[revTPSS] Pt2SrAs2 (I4/mmm) (remark: doubtful: it includes the strain energy of another functional's geometry): formation energy = -0.68 eV/atom
[DFT (PBEsol)] Ga3CuNi2 (P-3m1) (remark: without LO-TO splitting): highest zone-center phonon frequency = 222 cm-1